[r²SCAN] ZnO (P63mc, No. 186), WZ phase, relaxed [2-1-10] tensile test, constant P = −2 GPa, σ and ε referenced to the hydrostatic state (remark: not checked against measurements): ideal tensile strength σ_ideal at the first Cauchy stress maximum = 17.3 GPa, engineering strain at the peak of the tensile stress–strain curve = 18.2 %
[r²SCAN] interstitial O at the Σ5 (310)[001] symmetric tilt grain boundary in fcc Cu, one O atom per 0.20 nm² of boundary, pulled along its normal at 0 K with the lateral lattice held, 40-site bicrystal 3.6 Å across at its narrowest with boundaries 12 Å apart (remark: not checked against measurements; a rearranged structure's, as it gave way in part first, so it may depend much on the loading steps; usually a few % past an instability): theoretical tensile strength (peak normal stress) = 12.2 GPa
[r²SCAN] SiC (F-43m, No. 216), constant hydrostatic P = 8 GPa, tension ∥ [100], other σij relaxed, σ and ε referenced to the state under P alone (remark: not checked against measurements): ideal tensile strength σ_ideal at the first Cauchy stress maximum = 111.2 GPa, engineering strain at the peak of the tensile stress–strain curve = 35 %
[r²SCAN] AlN (P63mc, No. 186), ordered alloy with C substituting for 1 of 8 N atoms, wurtzite structure, neutral Al8N7C supercell, space group Cm, uniaxial tension along [0001], all other stress components relaxed (remark: not checked against measurements; the structure may change to another form before the highest stress; the cell distorts with no load, and only one orientation of that was followed; earlier instabilities weren't tested; the guest probably rearranges at a first, lower peak): ideal tensile strength (a later, higher peak of the true stress) = 40.2 GPa